DFT results

Hf$_{2}$PdAs$_{4}$ in P-4m2, no. 115 by PET-MAD-S 1.6 (machine-learned potential) -> C44 54.27 GPa, Voigt-Reuss-Hill Poisson ratio ν$_{VRH}$ 0.324, polycrystalline P-wave velocity 4.397 km/s, S-wave velocity of the polycrystalline material 2.242 km/s, θ$_{D}$ from elastic constants 281.7 K
NiAgSn6 in R-3 by PET-OMat-S (machine-learned potential) -> C44 15.25 GPa, Voigt-Reuss-Hill Poisson ratio ν$_{VRH}$ 0.400, polycrystalline P-wave velocity 3.013 km/s, S-wave velocity of the polycrystalline material 1.230 km/s, θ$_{D}$ from elastic constants 142.3 K
HfFe$_{2}$Pd$_{9}$ in P4/mmm, no. 123 by PET-OMat-S (machine-learned potential) -> C44 99.68 GPa, Voigt-Reuss-Hill Poisson ratio ν$_{VRH}$ 0.310, polycrystalline P-wave velocity 4.785 km/s, S-wave velocity of the polycrystalline material 2.511 km/s, θ$_{D}$ from elastic constants 337.8 K
Ti2Nb2CrN5 in R-3m, R-3m order with 43% unlike pairs by MACE-MPA-0 (machine-learned potential) -> C44 171.6 GPa, highest phonon frequency at q = 0 for the cell used in the calculation 560.5 1/cm, energy relative to the R-3m ordering with 29% unlike pairs 2.566 meV/atom, Voigt-Reuss-Hill Poisson ratio ν$_{VRH}$ 0.305, polycrystalline P-wave velocity 8.008 km/s, S-wave velocity of the polycrystalline material 4.239 km/s
RuRh$_{2}$Al$_{3}$ in P4/mmm, no. 123 by PET-OMat-S (machine-learned potential) -> C44 107.7 GPa, Voigt-Reuss-Hill Poisson ratio ν$_{VRH}$ 0.258, polycrystalline P-wave velocity 6.530 km/s, S-wave velocity of the polycrystalline material 3.730 km/s, θ$_{D}$ from elastic constants 518.2 K
Ir4Ni3Ga in I4/mmm by MACE-MPA-0 (machine-learned potential) -> C44 127.7 GPa, Voigt-Reuss-Hill Poisson ratio ν$_{VRH}$ 0.334, polycrystalline P-wave velocity 4.995 km/s, S-wave velocity of the polycrystalline material 2.492 km/s, θ$_{D}$ from elastic constants 352.5 K
Co$_{7}$Ni$_{2}$Cu in P3m1, no. 156 by SevenNet-l3i5 (machine-learned potential) -> C44 58.90 GPa, Voigt-Reuss-Hill Poisson ratio ν$_{VRH}$ 0.327, polycrystalline P-wave velocity 5.377 km/s, S-wave velocity of the polycrystalline material 2.727 km/s, θ$_{D}$ from elastic constants 410.3 K
W2Nb2CN in P3m1 by MACE-MPA-0 (machine-learned potential) -> C44 67.06 GPa, Voigt-Reuss-Hill Poisson ratio ν$_{VRH}$ 0.353, polycrystalline P-wave velocity 5.773 km/s, S-wave velocity of the polycrystalline material 2.754 km/s, θ$_{D}$ from elastic constants 390.6 K
NaIn$_{4}$I$_{5}$ in R-3m, no. 166 by PET-OMat-S (machine-learned potential) -> C44 10.29 GPa, Voigt-Reuss-Hill Poisson ratio ν$_{VRH}$ 0.318, polycrystalline P-wave velocity 2.210 km/s, S-wave velocity of the polycrystalline material 1.142 km/s, θ$_{D}$ from elastic constants 109.5 K
CoPt$_{4}$ in I4/mmm, no. 139 by MACE-MPA-0 (machine-learned potential) -> C44 86.17 GPa, Voigt-Reuss-Hill Poisson ratio ν$_{VRH}$ 0.362, polycrystalline P-wave velocity 4.396 km/s, S-wave velocity of the polycrystalline material 2.045 km/s, θ$_{D}$ from elastic constants 278.8 K
LuGa$_{3}$ in I4/mmm, no. 139 by PET-OMat-S (machine-learned potential) -> C44 43.89 GPa, Voigt-Reuss-Hill Poisson ratio ν$_{VRH}$ 0.319, polycrystalline P-wave velocity 3.522 km/s, S-wave velocity of the polycrystalline material 1.815 km/s, θ$_{D}$ from elastic constants 225.9 K [measured: LuGa3 (AuCu3 type, Pm-3m): Debye temperature = 187 K (single crystal, Bloch-Grüneisen fit to resistivity)]
YLiO$_{2}$ in P6$_{3}$/mmc, no. 194 by MACE-MPA-0 (machine-learned potential) -> C44 2.45 GPa, Voigt-Reuss-Hill Poisson ratio ν$_{VRH}$ 0.385
KSnBi in P6$_{3}$mc, no. 186 by LDA -> C44 14.89 GPa, Voigt-Reuss-Hill Poisson ratio ν$_{VRH}$ 0.253, polycrystalline P-wave velocity 2.729 km/s, S-wave velocity of the polycrystalline material 1.570 km/s, θ$_{D}$ from elastic constants 157.5 K
Nb$_{2}$MoRu in P4/mmm, no. 123 by PET-OMat-S (machine-learned potential) -> C44 67.01 GPa, Voigt-Reuss-Hill Poisson ratio ν$_{VRH}$ 0.331, polycrystalline P-wave velocity 5.869 km/s, S-wave velocity of the polycrystalline material 2.950 km/s, θ$_{D}$ from elastic constants 386.8 K
Sc$_{2}$PdNi$_{3}$Al$_{2}$ in P3m1, no. 156 by PET-OMat-S (machine-learned potential) -> C44 43.99 GPa, Voigt-Reuss-Hill Poisson ratio ν$_{VRH}$ 0.324, polycrystalline P-wave velocity 5.578 km/s, S-wave velocity of the polycrystalline material 2.846 km/s, θ$_{D}$ from elastic constants 382.6 K
ordered Cd$_{0.5}$Hg$_{0.5}$S$_{0.25}$Se$_{0.75}$ in P3m1, no. 156 by PET-MAD-S 1.6 (machine-learned potential) -> C44 13.14 GPa, Voigt-Reuss-Hill Poisson ratio ν$_{VRH}$ 0.357, polycrystalline P-wave velocity 3.272 km/s, S-wave velocity of the polycrystalline material 1.543 km/s, θ$_{D}$ from elastic constants 169.4 K
ScPd5Sb in P4/mmm by PET-MAD-S 1.6 (machine-learned potential) -> C44 63.68 GPa, Voigt-Reuss-Hill Poisson ratio ν$_{VRH}$ 0.334, polycrystalline P-wave velocity 4.449 km/s, S-wave velocity of the polycrystalline material 2.222 km/s, θ$_{D}$ from elastic constants 287.4 K
Ca2LuCo7P3 in I-4m2 by MACE-MPA-0 (machine-learned potential) -> C44 48.45 GPa, Voigt-Reuss-Hill Poisson ratio ν$_{VRH}$ 0.337, polycrystalline P-wave velocity 5.422 km/s, S-wave velocity of the polycrystalline material 2.688 km/s, θ$_{D}$ from elastic constants 368.4 K
BaNiPdP$_{4}$ in I-4m2, no. 119 by SevenNet-l3i5 (machine-learned potential) -> C44 34.21 GPa, Voigt-Reuss-Hill Poisson ratio ν$_{VRH}$ 0.359, polycrystalline P-wave velocity 5.112 km/s, S-wave velocity of the polycrystalline material 2.395 km/s, θ$_{D}$ from elastic constants 302.1 K
silicon monophosphide (SiP) in R-3m, no. 166 by vdW-DF-C09 -> C44 17.82 GPa, Voigt-Reuss-Hill Poisson ratio ν$_{VRH}$ 0.188
FePt$_{6}$Hg in P4/mmm, no. 123 by SevenNet-l3i5 (machine-learned potential) -> C44 81.84 GPa, Voigt-Reuss-Hill Poisson ratio ν$_{VRH}$ 0.371, polycrystalline P-wave velocity 4.144 km/s, S-wave velocity of the polycrystalline material 1.877 km/s, θ$_{D}$ from elastic constants 251.4 K
NbFeGa$_{5}$ in P4/mmm, no. 123 by PET-OMat-S (machine-learned potential) -> C44 63.62 GPa, Voigt-Reuss-Hill Poisson ratio ν$_{VRH}$ 0.287, polycrystalline P-wave velocity 4.979 km/s, S-wave velocity of the polycrystalline material 2.721 km/s, θ$_{D}$ from elastic constants 360.0 K
YIrAl$_{6}$ in P4/mmm, no. 123 by SevenNet-0 (machine-learned potential) -> C44 23.39 GPa, Voigt-Reuss-Hill Poisson ratio ν$_{VRH}$ 0.391, polycrystalline P-wave velocity 5.045 km/s, S-wave velocity of the polycrystalline material 2.136 km/s, θ$_{D}$ from elastic constants 269.7 K
Ru2Co2Cu in I4mm by r²SCAN (remark: doubtful) -> C44 159.4 GPa, Voigt-Reuss-Hill Poisson ratio ν$_{VRH}$ 0.304, polycrystalline P-wave velocity 5.708 km/s, S-wave velocity of the polycrystalline material 3.029 km/s, θ$_{D}$ from elastic constants 438.0 K
Mn$_{2}$FePtPd$_{2}$ in P4mm, no. 99 by MACE-MPA-0 (machine-learned potential) (remark: not the ground state) -> C44 96.33 GPa, Voigt-Reuss-Hill Poisson ratio ν$_{VRH}$ 0.326, polycrystalline P-wave velocity 4.739 km/s, S-wave velocity of the polycrystalline material 2.406 km/s, θ$_{D}$ from elastic constants 326.9 K
Cu$_{7}$Pb in I4/mmm, no. 139, lattice parameters set to Fe$_{7}$Pb values by PBEsol (remark: doubtful: a control may not isolate what it is meant to, or may not be quite as described) -> C44 42.81 GPa
ordered HgS$_{0.25}$Se$_{0.25}$Te$_{0.5}$ in I-4, no. 82 by MACE-MPA-0 (machine-learned potential) -> C44 19.37 GPa, Voigt-Reuss-Hill Poisson ratio ν$_{VRH}$ 0.341, polycrystalline P-wave velocity 2.725 km/s, S-wave velocity of the polycrystalline material 1.339 km/s, θ$_{D}$ from elastic constants 139.6 K
Co$_{6}$HfGe$_{4}$ in P-6m2, no. 187 by PET-OMat-S (machine-learned potential) -> C44 102.1 GPa, Voigt-Reuss-Hill Poisson ratio ν$_{VRH}$ 0.301, polycrystalline P-wave velocity 5.517 km/s, S-wave velocity of the polycrystalline material 2.945 km/s, θ$_{D}$ from elastic constants 416.8 K
Al$_{3}$PAsSb in P3m1, no. 156 by PET-OMat-S (machine-learned potential) -> C44 31.06 GPa, Voigt-Reuss-Hill Poisson ratio ν$_{VRH}$ 0.267, empirical Vickers hardness estimate 5.174 GPa, polycrystalline P-wave velocity 5.579 km/s, S-wave velocity of the polycrystalline material 3.147 km/s, θ$_{D}$ from elastic constants 357.9 K
Ca$_{4}$ZnPb$_{2}$ in R-3m, no. 166, lattice parameters set to Ca$_{4}$HgPb$_{2}$ values by PET-MAD-S 1.6 (machine-learned potential) -> C44 22.48 GPa, Voigt-Reuss-Hill Poisson ratio ν$_{VRH}$ 0.182, polycrystalline P-wave velocity 3.531 km/s, S-wave velocity of the polycrystalline material 2.202 km/s, θ$_{D}$ from elastic constants 227.4 K
dicobalt boride (Co$_{2}$B) in P6$_{3}$/mmc, no. 194 by MACE-MPA-0 (machine-learned potential) -> C44 112.8 GPa, Voigt-Reuss-Hill Poisson ratio ν$_{VRH}$ 0.292, polycrystalline P-wave velocity 6.712 km/s, S-wave velocity of the polycrystalline material 3.639 km/s, θ$_{D}$ from elastic constants 579.7 K
AuCuF$_{6}$ in R-3, no. 148 by SevenNet-l3i5 (machine-learned potential) -> C44 17.23 GPa, Voigt-Reuss-Hill Poisson ratio ν$_{VRH}$ 0.278, polycrystalline P-wave velocity 2.674 km/s, S-wave velocity of the polycrystalline material 1.483 km/s, θ$_{D}$ from elastic constants 205.2 K